{"compound": "Cu3BrCl2", "space_group": "Imm2", "method": "hybrid DFT (HSE06)", "calculated bandgap energy [eV]": 2.3}
{"compound": "K2PdH6", "space_group": "Fm-3m", "method": "hybrid DFT (HSE06)", "calculated bandgap energy [eV]": 4.4}
{"compound": "spinel CdAl2O4", "space_group": "Fd-3m", "method": "hybrid DFT (HSE06)", "calculated bandgap energy [eV]": 4.5}
{"compound": "Ba4B2ON4", "space_group": "C2/m", "method": "DFT (r2SCAN)", "calculated bandgap energy [eV]": 1.5}
{"compound": "RbBr2F", "space_group": "P4/mmm", "method": "DD-r²SCANH with spin-orbit coupling", "calculated bandgap energy [eV]": 4.1}
{"compound": "Na3VOS3", "space_group": "R3m", "method": "DFT (r2SCAN)", "calculated bandgap energy [eV]": 1.4}
{"compound": "silver bismuth ditelluride (AgBiTe2)", "space_group": "R-3m", "measured": "AgBiTe2 (rocksalt (B1), Fm-3m): band gap 0.3 eV", "method": "hybrid DFT (HSE06)", "calculated bandgap energy [eV]": 0.3}
{"compound": "aluminium arsenide (AlAs)", "measured": "band gap 2.23 eV (zincblende, 0 K)", "method": "hybrid DFT (HSE06)", "calculated bandgap energy [eV]": 2.1}
{"compound": "SrCd2Br6", "space_group": "P-31m", "method": "hybrid DFT (HSE06)", "calculated bandgap energy [eV]": 4.2}
{"compound": "Ba3In2O5Cl2", "space_group": "I4/mmm", "method": "hybrid DFT (HSE06)", "calculated bandgap energy [eV]": 2.9}
{"compound": "CsAg(NO3)2", "space_group": "C2/m", "method": "hybrid DFT (HSE06)", "calculated bandgap energy [eV]": 4.5}
{"compound": "Bi2ScO4Cl", "space_group": "P4/mmm", "method": "hybrid DFT (HSE06)", "calculated bandgap energy [eV]": 2.7}
{"compound": "orthorhombic ferrous disulfide", "method": "DFT (r2SCAN)", "calculated bandgap energy [eV]": 1.3}
{"compound": "chalcopyrite CuInS2", "space_group": "I-42d", "measured": "band gap 1.5 eV (tetragonal, direct)", "method": "hybrid DFT (HSE06)", "calculated bandgap energy [eV]": 1.3}
{"compound": "aluminum orthoarsenate (AlAsO4)", "space_group": "R32", "method": "hybrid DFT (HSE06)", "calculated bandgap energy [eV]": 5.2}
{"compound": "InTiSBr5", "space_group": "P21", "method": "hybrid DFT (HSE06)", "calculated bandgap energy [eV]": 2.6}
{"compound": "Sb3TeI7", "space_group": "P3m1", "method": "hybrid DFT (HSE06)", "calculated bandgap energy [eV]": 2.0}
{"compound": "Tl2BrF", "space_group": "R-3m", "method": "hybrid DFT (HSE06)", "calculated bandgap energy [eV]": 2.0}
{"compound": "UMoO6", "space_group": "P21/m", "method": "hybrid DFT (HSE06)", "calculated bandgap energy [eV]": 2.2}
{"compound": "ZrNF", "space_group": "Pnma", "method": "hybrid DFT (HSE06)", "calculated bandgap energy [eV]": 4.7}
{"compound": "NaNdTi2O6", "space_group": "P21/m", "method": "DFT (r2SCAN)", "remark": "4f levels left out", "calculated bandgap energy [eV]": 2.6}